Calculated properties

With AM05, we obtain for the NiAu4Cu5(110) surface [P4/mmm] (film thickness 8.2 Å) a vacuum work function of 4.83 eV.
Calculations on the CaLa4Zn5(110) surface [P4/mmm] (film thickness 10.4 Å) with r²SCAN yield a vacuum work function of 2.93 eV.
With r²SCAN, we obtain for the μ-Ta7Ni6(10-11) surface (film thickness 4.2 Å) a vacuum work function of 4.32 eV.
With HSE06, we obtain for the MgYPdAu(110) surface [F-43m] (film thickness 11.9 Å) a vacuum work function of 3.31 eV.
Calculations on the Ni7Al3(010) surface [C2/m] (film thickness 7.3 Å) with PBEsol yield a vacuum work function of 4.75 eV.
With N12, we obtain for an isolated sheet of Zr2SSeTe2 [Pm] (2-layer stack) (remark: doubtful) a vacuum work function of 4.53 eV.
With PBEsol, we obtain for the ScAgGa(10-10) surface [P-62m] (film thickness 6.4 Å) a vacuum work function of 3.95 eV.
With optB88-vdW, we obtain for the (110) surface of Ti3Fe2Ga [P4/mmm] (8.2 Å film) a vacuum work function of 4.06 eV.
With r2SCAN+SOC, we obtain for the InAuCuBi(11-20) surface [P3m1] (film thickness 6.5 Å) a vacuum work function of 4.42 eV.
With r2SCAN+rVV10, we obtain for the NiHfAs2(100) surface [P4/nmm] (film thickness 9.5 Å) a vacuum work function of 4.55 eV.
Calculations on the CaRhBi2(100) surface [P4/nmm] (film thickness 9.0 Å) with r²SCAN yield a vacuum work function of 3.76 eV.
With MS-PBEl, we obtain for the Ti3ZnAl(001) surface [Cmcm] (film thickness 7.8 Å) a vacuum work function of 3.73 eV.
With HSE06, we obtain for the Rh2Au3Zn4(10-10) surface [P-3m1] (film thickness 7.4 Å) a vacuum work function of 4.47 eV.
With r²SCAN, we obtain for a (010)-oriented surface of V3S4 (trivanadium tetrasulfide) [C2/m] (film thickness 7.9 Å) (remark: not the ground state; doubtful) a vacuum work function of 5.09 eV.
Calculations on the TaAuAl(100) surface [P4/nmm] (film thickness 8.5 Å) with HSE06 yield a vacuum work function of 3.97 eV.
Calculations on the (10-11) surface of Pt7Ag6 [R-3m] (13.5 Å film) with PBEsol yield a vacuum work function of 4.88 eV.
Calculations on the HfIr5Al4(110) surface [P4/mmm] (film thickness 8.4 Å) with PBEsol yield a vacuum work function of 4.88 eV.
With HSE06, we obtain for a (100) film of CaMgPd (about 14 Å thick, with In for the outermost Mg) a vacuum work function of 3.87 eV.
Calculations on a (101) film of Ti5Sb3 (about 7 Å thick) with PBEsol yield a vacuum work function of 4.01 eV.
Calculations on the Cu5In(100) surface [Cmmm] (film thickness 7.6 Å) with EV93 yield a vacuum work function of 3.80 eV.
Calculations on the TaNb2C3(100) surface [P4/nmm] (film thickness 9.4 Å) with optB88-vdW yield a vacuum work function of 4.16 eV.
With r²SCAN, we obtain for the (10-10) surface of BaY3Ru [P63/mmc] (6.7 Å film) a vacuum work function of 2.64 eV.
With LDA, we obtain for the Ca3Pd2Au(110) surface [P4/mmm] (film thickness 9.9 Å) a vacuum work function of 3.20 eV.
With HSEsol, we obtain for the PdPt2Sb2(10-11) surface [R-3m] (film thickness 10.3 Å) a vacuum work function of 4.93 eV.
Calculations on the Ta2RuCoSi2(11-20) surface [R-3m] (film thickness 7.8 Å) with r2SCAN+rVV10 yield a vacuum work function of 4.58 eV.
Calculations on a slab cut parallel to the (10-10) plane of Pt3GeBi5 (ca. 11 Å thick, in the ordered crystal's own setting, outermost Bi sites occupied by Sn) with HISS+SOC yield a vacuum work function of 4.40 eV.
Calculations on the (001) surface of La4Y4Sc [I4/mmm] (7.6 Å film) with PBEsol yield a vacuum work function of 2.95 eV.
With HSE06, we obtain for the NiCuAl(001) surface [Cmcm] (film thickness 5.7 Å) a vacuum work function of 4.68 eV.
With r2SCAN+SOC, we obtain for the Sr3CaZn2(110) surface [P4mm] (film thickness 10.9 Å) a vacuum work function of 2.75 eV.
With MS-B86bl, we obtain for the (001) surface of IrAl3 [Cmcm] (8.4 Å film) a vacuum work function of 4.19 eV.
With HSE06, we obtain for a slab cut parallel to the (100) plane of CaRuP (ca. 12 Å thick, in the ordered crystal's own setting, outermost Ca sites occupied by Mg) a vacuum work function of 4.08 eV.
Calculations on the Y5Bi4Se(100) surface [I4/m] (film thickness 19.4 Å) with HSE06 yield a vacuum work function of 3.45 eV.